## germylpotassium (KGeH$_3$) (Cm)
at 0 K, r2SCAN+rVV10 results
maximum r$_{ij}$^S: 4.82 pm/V
n³r^S in the optimum orientation: 28.8 pm/V
largest clamped electro-optic figure of merit n³r/ε with ε along the field: 5.50 pm/V

## bismuth(III) bromide (BiBr$_3$) (R$\bar{3}$c)
r²SCAN results
ion-clamped dielectric constant (r²SCAN): 5.80

## La4 Th1 (R$\bar{3}$m)
r2SCAN+rVV10 results
average volume per atom: 35.0 Å3/atom

## Be2 Cl2 I4 Zn1 (Ibam)
r2SCAN+rVV10 results
electron density-of-states effective mass: 1.21 m_e
smallest principal value of the conduction-band effective mass tensor: 0.72 m_e
maximum directional electron effective mass: 1.75 m_e
splitting between the lowest and next conduction bands at the conduction band minimum: 0.66 eV
hole density-of-states effective mass: 6.58 m_e
minimum eigenvalue of the hole effective-mass tensor: 0.92 m_e

## B2 Ru3 Tm1 (P6/mmm)
r²SCAN results
α$_V$/3 at 300 K (r2SCAN, full QHA): 10.3 ppm/K

## Ge1 Rh1 V1 (Pnma)
r²SCAN results
r.m.s. velocity on the Fermi surface: 1.73 10⁵ m/s

## Fe3 Ge1 (Fm$\bar{3}$m)
PBE results
calculated density: 8.53 g cm⁻³
energy relative to the most stable decomposition products: -8 meV/atom
cohesive energy (E$_{coh}$): 4.71 eV atom⁻¹
total density of states (TDOS) at E$_F$: 0.88 per eV per atom

## NH4(Cl2)Cl (P4/nmm)
optB86b-vdW results
formation enthalpy: -0.54 eV atom⁻¹

## Li2 Mg1 Si1 (P6$_3$/mmc)
r²SCAN results
calculated density: 1.52 g cm⁻³
energy relative to the most stable decomposition products: 22 meV/atom
cohesive energy (E$_{coh}$): 2.64 eV atom⁻¹
total density of states (TDOS) at E$_F$: 0.06 per eV per atom

## Cl1 Li1 S4 (C2)
LDA results
TD-DFT optical penetration depth δ$_p$ at λ = 30.4 nm: 410.4 nm
TD-DFT optical penetration depth δ$_p$ at λ = 58.4 nm: 18.0 nm
reflectivity at 30.4 nm (TDDFT): 0.17 %
reflectivity at 58.4 nm (TDDFT): 6.2 %
ratio of the absorption depth at 30.4 nm to that at 58.4 nm: 22.8

## sodium metaplumbate (Na$_2$PbO$_3$) (C2/m)
r2SCAN, with polar phonons by Feynman's polaron results
electron large-polaron effective mass: 0.433 m_e

## Pd5 Sr1 (P6/mmm)
r²SCAN results
calculated density: 9.24 g cm⁻³
cohesive energy (E$_{coh}$): 4.10 eV atom⁻¹
total density of states (TDOS) at E$_F$: 0.87 per eV per atom
observed: density 9.266 g/cm³ (Cu5Ca type)

## Li6NiCo2O6F3 (P21/c)
r2SCAN+U results
average volume per atom: 8.0 Å3/atom

## Cl6 Cu1 Ho1 Sn1 (P3)
r²SCAN results
remark: without LO-TO splitting
top zone-centre optical mode: 289 cm-1

## BaSeCl6 (R-3m)
r2SCAN+rVV10 results
average volume per atom: 26.2 Å3/atom

## ordered AgIn$_{0.5}$Al$_{0.5}$Te$_2$ (I$\bar{4}$)
DD-r2SCANH with spin-orbit coupling results
calculated electronic band gap: 1.50 eV

## K2BaGa9 (I-4m2)
PBEsol results
average volume per atom: 23.5 Å3/atom

## Cu1 Sc1 Si1 (Pnma)
PBE results
average volume per atom: 15.8 Å3/atom

## BaSbClF6 (R3m)
r²SCAN results
calculated Kane parameter E$_p$ for the transition across the lowest direct bandgap: 0.23 eV

## hexagonal yttrium monoaluminate
r²SCAN results
calculated density: 4.63 g cm⁻³
energy relative to the most stable decomposition products: 113 meV/atom
cohesive energy (E$_{coh}$): 6.77 eV atom⁻¹
observed: YAlO3 (Pnma): density 5.37 g/cm³ (298 K, Ce-activated)

## Ca1 In2 P2 (P6$_3$/mmc)
r²SCAN results
calculated density: 4.44 g cm⁻³
energy relative to the most stable decomposition products: -69 meV/atom
cohesive energy (E$_{coh}$): 3.51 eV atom⁻¹

## Ir1 Sc1 Ta1 Tc1 (Pmma)
r²SCAN results
magnetic moment per atom: 0.00 Bohr magnetons per atom

## AlSeBr (P21/c)
r2SCAN+rVV10 results
calculated density: 3.71 g cm⁻³
energy relative to the most stable decomposition products: -18 meV/atom
cohesive energy (E$_{coh}$): 3.77 eV atom⁻¹
observed: AlSeBr (monoclinic, P21/m): density 2.98 g/cm³

## K2 O3 S2 (Pnma)
r2SCAN+rVV10 results
magnetic moment per atom: 0.00 Bohr magnetons per atom